Simulation summary

Formula	Space group	Theory	Remark	top zone-centre optical mode [1/cm]
CeY2In3	P4/mmm, No. 123	DFT (PBEsol)	without LO-TO splitting	150
C18H4Br4N4S4	P-1, No. 2	PET-OMat-S+D3(BJ) (machine-learned potential)	without LO-TO splitting	3120
Mg4La4BiAs3O2	Amm2, No. 38	DFT (PBEsol)	without LO-TO splitting	358
TlAlW2O8	P-3m1, No. 164	MACE-MPA-0 (machine-learned potential)	without LO-TO splitting	972